* WP (space group P6̄m2): DFT (r2SCAN) net magnetic moment μ 0.00 μB per atom